compound	space group	theory	remark	alloy formation enthalpy from the P312 parent compounds CaBiAsO₆ and PbBiAsO₆ [meV atom⁻¹]
Bi₂PbCaAs₂O₁₂	C2, monoclinic	hybrid DFT (HSE06)	doubtful: it includes the strain energy of another functional's geometry	7.038